With r²SCAN+rVV10, we obtain for the reaction Si-C + CH3OH → Si-OCH3 + H-C of one molecule with one Si-C bond in non-crystalline SiC hydrogenated to 42 at.% H (cell formula Si₄₀C₄₄H₆₀) (at one 1.89 Å bond picked for a low product, with the attacked Si bonded to 4 C, and the leaving C to 1 H and 3 Si at angles of 84°, 113° and 116° to the bond, with the molecule beside it, before it reacts) (remark: the glass is a bond-switching model) a Bader charge of the attacked Si of 2.78 e, a Bader charge of the leaving C of -2.03 e, a Bader charge of the molecule's O of -1.18 e and a Bader charge of the transferred H of 0.60 e.
Calculations on the reaction Si-C + HBr → Si-Br + H-C of one molecule with one Si-C bond in amorphous SiOCN containing 11 atomic percent hydrogen (modeled as Si₄₀O₄₀N₁₈C₁₀H₁₄) (at one 1.98 Å bond picked for a low transition state and for a low product, with the attacked Si bonded to 2 O, 1 N and 1 C, and the leaving C to 2 H and 2 Si at angles of 97°, 109° and 140° to the bond, with the molecule beside it, before it reacts) with r²SCAN+rVV10 (remark: the glass is a bond-switching model) yield a Bader charge of the attacked Si of 3.04 e, a Bader charge of the leaving C of -1.35 e, a Bader charge of the molecule's Br of -0.18 e and a Bader charge of the transferred H of 0.19 e.
With r²SCAN+rVV10, we obtain for the reaction Si-C + H2S → Si-SH + H-C of one molecule with one Si-C bond in SiCO glass without hydrogen (carbon content 9 at.%, represented by Si₄₂C₁₀O₆₄) (at one 1.97 Å bond picked for a low product, with the attacked Si bonded to 3 O and 1 C, and the leaving C to 4 Si at angles of 100°, 110° and 111° to the bond, with the molecule beside it, before it reacts) (remark: the glass is a bond-switching model) a Bader charge of the attacked Si of 3.12 e, a Bader charge of the leaving C of -2.72 e, a Bader charge of the molecule's S of 0.05 e and a Bader charge of the transferred H of -0.01 e.
With r²SCAN+rVV10, we obtain for the reaction Si-O + H2 → Si-H + H-O of one molecule with one Si-O bond in Zn₂SiO₄ (amorphous) (bare glass, at a typical 1.61 Å Si–O bond, attacked Si bonded to 4 O, leaving O to 1 Si and 2 Zn at 118° and 148° to the bond) (remark: a learned potential made the glass) a Bader charge of the attacked Si of 3.22 e and a Bader charge of the leaving O of -1.50 e.
Calculations on the reaction Si-OH + CH3OH → Si-OCH3 + H2O of one molecule with one Si-OH bond in amorphous SiO₂ containing one OH for every six silicon atoms (simulated as Si₃₆O₇₅H₆) (at one 1.61 Å bond picked for a low transition state, with the attacked Si bonded to 4 O, and the leaving O to 1 H and 1 Si at an angle of 121° to the bond, in the product) with r²SCAN+rVV10 (remark: the glass is a bond-switching model) yield a Bader charge of the attacked Si of 3.25 e and a Bader charge of the molecule's O of -1.42 e.